DFT results

When intermetallic TiIn in P4/mmm is calculated with PET-OMAD-S (machine-learned potential), the Voigt–Reuss–Hill shear modulus is 52.73 GPa, the modulus of elasticity (Hill average) is 134.1 GPa, the c11 is 174.4 GPa, the c12 is 50.72 GPa, the c13 is 71.40 GPa and the c33 is 143.1 GPa. We ran r²SCAN on tetragonal platinous sulfide (under biaxial strain of -4.5% in the (100) plane) and found that its lowest ω_opt(Γ) (< 0 if imaginary) is 107.2 1/cm. We ran HSE on fluorite ceric oxide (+2.4% [110] uniaxial strain) and found that its calculated energy gap is 3.45 eV. Experiment gives unstrained CeO2 (Fm-3m) a band gap of 3.19 eV. We ran HSE on K2SrSnS4 in I-42m (-4.5% biaxial strain in the (001) plane, other dimensions held) and found that its calculated energy gap is 3.51 eV. We ran r²SCAN+SOC on Cu2PtNiSr4P4 in Imm2 (ε_biax = +2% in the (001) plane, all other strains zero) and found that its strain energy is 8.941 meV per atom and its average in-plane stress (σxx + σyy)/2 (tensile > 0) is 3.337 GPa. We ran PET-OMat-S (machine-learned potential) on the strontium ruthenium germanide SrRuGe3 in I4mm (remark: without LO-TO splitting) and found that its highest Γ-point phonon frequency is 244 1/cm. When Mg2Zn4Se3Te3 in P3m1 (on the lattice of Cd2Zn4Se3Te3) is calculated with PBE0, the calculated lowest direct bandgap is 2.190 eV. When the cesium rubidium gold antimonide CsRbAuSb in P21/m is calculated with r²SCAN+rVV10, the volume is 38.7 Å3/atom.